Computed values

formula & symmetry & method & result \\
\hline
ordered Sr$_{0.5}$Ca$_{0.5}$Sn & P4/mmm & DFT (r2SCAN) & states at the Fermi level per eV per atom of its element (Sr 4d) 0.16; states at the Fermi level per eV per atom of its element (Ca 3d) 0.16; states at the Fermi level per eV per atom of its element (Sn 5s) 0.035; states at the Fermi level per eV per atom of its element (Sn 5p) 0.34 \\
Zr$_4$CoAu & P4/mmm & DFT (r2SCAN) & states at the Fermi level per eV per atom of its element (Zr 4d) 0.47; states at the Fermi level per eV per atom of its element (Co 3d) 0.29; states at the Fermi level per eV per atom of its element (Au 5d) 0.046 \\
LaMn$_3$Ti$_4$O$_{12}$ & Im$\bar{3}$ & r2SCAN+U & states at the Fermi level per eV per atom of its element (La 5d) 0.016; states at the Fermi level per eV per atom of its element (La 4f) 0.045; states at the Fermi level per eV per atom of its element (Mn 3d) 0.005; states at the Fermi level per eV per atom of its element (Ti 3d) 0.62; states at the Fermi level per eV per atom of its element (O 2p) 0.025 \\
Pt$_5$Sn$_2$ & P4/mmm & DFT (r2SCAN) & states at the Fermi level per eV per atom of its element (Pt 5d) 0.17; states at the Fermi level per eV per atom of its element (Sn 5s) 0.017; states at the Fermi level per eV per atom of its element (Sn 5p) 0.14 \\
Pt$_6$AgB$_3$ & Cm & DFT (r2SCAN) & states at the Fermi level per eV per atom of its element (Pt 5d) 0.28; states at the Fermi level per eV per atom of its element (Ag 4d) 0.073; states at the Fermi level per eV per atom of its element (B 2p) 0.22 \\
Mo$_{12}$NiSi$_3$ & Pmmm & DFT (r2SCAN) & states at the Fermi level per eV per atom of its element (Mo 4d) 0.47; states at the Fermi level per eV per atom of its element (Ni 3d) 0.78; states at the Fermi level per eV per atom of its element (Si 3p) 0.11 \\
SrCu$_2$GaAl & Imm2 & DFT (r2SCAN) & states at the Fermi level per eV per atom of its element (Sr 4d) 0.56; states at the Fermi level per eV per atom of its element (Cu 3d) 0.10; states at the Fermi level per eV per atom of its element (Ga 4s) 0.040; states at the Fermi level per eV per atom of its element (Ga 4p) 0.57; states at the Fermi level per eV per atom of its element (Al 3p) 0.35 \\
LaNi2Al9 & I41/amd & DFT (r2SCAN) & states at the Fermi level per eV per atom of its element (La 5d) 0.60; states at the Fermi level per eV per atom of its element (La 4f) 0.21; states at the Fermi level per eV per atom of its element (Ni 3d) 0.39; states at the Fermi level per eV per atom of its element (Al 3p) 0.22 \\
Ni$_4$TiS$_4$ & I$\bar{4}$2m & DFT (r2SCAN) & states at the Fermi level per eV per atom of its element (Ni 3d) 0.99; states at the Fermi level per eV per atom of its element (Ti 3d) 0.41; states at the Fermi level per eV per atom of its element (S 3p) 0.38 \\
MnCo$_4$Sn$_6$ & Cm & DFT (r2SCAN) & states at the Fermi level per eV per atom of its element (Mn 3d) 0.25; states at the Fermi level per eV per atom of its element (Co 3d) 0.77; states at the Fermi level per eV per atom of its element (Sn 5s) 0.029; states at the Fermi level per eV per atom of its element (Sn 5p) 0.18 \\
Mg4ZnIn7 & P-3m1 & DFT (r2SCAN) & states at the Fermi level per eV per atom of its element (Zn 3d) 0.009; states at the Fermi level per eV per atom of its element (In 5s) 0.11; states at the Fermi level per eV per atom of its element (In 5p) 0.34 \\
Fe$_2$Ni$_3$Pd$_4$ & C2/m & DFT (r2SCAN) & states at the Fermi level per eV per atom of its element (Fe 3d) 0.92; states at the Fermi level per eV per atom of its element (Ni 3d) 1.06; states at the Fermi level per eV per atom of its element (Pd 4d) 0.44 \\
NbVAs$_2$ & Pnma & DFT (r2SCAN) & states at the Fermi level per eV per atom of its element (Nb 4d) 0.18; states at the Fermi level per eV per atom of its element (V 3d) 0.22; states at the Fermi level per eV per atom of its element (As 4s) 0.002; states at the Fermi level per eV per atom of its element (As 4p) 0.032 \\
Sr$_3$Ni$_6$Si$_2$P$_4$ & Immm & DFT (r2SCAN) & states at the Fermi level per eV per atom of its element (Sr 4d) 0.39; states at the Fermi level per eV per atom of its element (Ni 3d) 0.63; states at the Fermi level per eV per atom of its element (Si 3p) 0.34; states at the Fermi level per eV per atom of its element (P 3p) 0.48 \\
Ag$_7$ZnGa$_2$Sn$_2$ & Cmmm & DFT (r2SCAN) & states at the Fermi level per eV per atom of its element (Ag 4d) 0.051; states at the Fermi level per eV per atom of its element (Zn 3d) 0.006; states at the Fermi level per eV per atom of its element (Ga 4s) 0.13; states at the Fermi level per eV per atom of its element (Ga 4p) 0.38; states at the Fermi level per eV per atom of its element (Sn 5s) 0.085; states at the Fermi level per eV per atom of its element (Sn 5p) 0.47 \\
YPd$_2$GeSi & I4mm & DFT (r2SCAN) & states at the Fermi level per eV per atom of its element (Y 4d) 0.64; states at the Fermi level per eV per atom of its element (Pd 4d) 0.33; states at the Fermi level per eV per atom of its element (Ge 4s) 0.043; states at the Fermi level per eV per atom of its element (Ge 4p) 0.35; states at the Fermi level per eV per atom of its element (Si 3p) 0.32 \\
bismuth monophosphide & C2/m & r2SCAN+rVV10 & states at the Fermi level per eV per atom of its element (Bi 6s) 0.015; states at the Fermi level per eV per atom of its element (Bi 6p) 0.19; states at the Fermi level per eV per atom of its element (P 3p) 0.036 \\
Er5Sb3 & Pnma & r2SCAN+rVV10 & states at the Fermi level per eV per atom of its element (Er 5d) 0.88; states at the Fermi level per eV per atom of its element (Sb 5s) 0.008; states at the Fermi level per eV per atom of its element (Sb 5p) 0.083 \\
Ti$_2$Pt$_4$Zn$_3$ & C2/m & DFT (r2SCAN) & states at the Fermi level per eV per atom of its element (Ti 3d) 0.90; states at the Fermi level per eV per atom of its element (Pt 5d) 0.17; states at the Fermi level per eV per atom of its element (Zn 3d) 0.010 \\
Pt5AlGe & P4/mmm & DFT (r2SCAN) & states at the Fermi level per eV per atom of its element (Pt 5d) 0.46; states at the Fermi level per eV per atom of its element (Al 3p) 0.093; states at the Fermi level per eV per atom of its element (Ge 4s) 0.017; states at the Fermi level per eV per atom of its element (Ge 4p) 0.20 \\
K2Hg2Bi & Immm & r2SCAN+rVV10 & states at the Fermi level per eV per atom of its element (Hg 5d) 0.010; states at the Fermi level per eV per atom of its element (Bi 6s) 0.017; states at the Fermi level per eV per atom of its element (Bi 6p) 0.68 \\
Ca5PtGa2 & I4/mcm & DFT (r2SCAN) & states at the Fermi level per eV per atom of its element (Ca 3d) 0.45; states at the Fermi level per eV per atom of its element (Pt 5d) 0.10; states at the Fermi level per eV per atom of its element (Ga 4s) 0.029; states at the Fermi level per eV per atom of its element (Ga 4p) 1.03 \\
Ca$_2$Co$_3$As$_4$ & P$\bar{4}$m2 & DFT (r2SCAN) & states at the Fermi level per eV per atom of its element (Ca 3d) 0.24; states at the Fermi level per eV per atom of its element (Co 3d) 0.80; states at the Fermi level per eV per atom of its element (As 4s) 0.033; states at the Fermi level per eV per atom of its element (As 4p) 0.28 \\
Dy$_3$Se$_4$ & I$\bar{4}$3d & DFT (r2SCAN) & states at the Fermi level per eV per atom of its element (Dy 5d) 1.24; states at the Fermi level per eV per atom of its element (Se 4p) 0.099 \\